First-principles data

## CuAuSn (space group I4/mmm)
r2SCAN + Boltzmann transport results
remark: this method missed its lab check
phonon-limited resistivity at 373 K (along a): 11.7 μΩ cm
phonon-limited resistivity at 373 K (along c): 19.4 μΩ cm
phonon-limited resistivity at 373 K (averaged over directions): 13.5 μΩ cm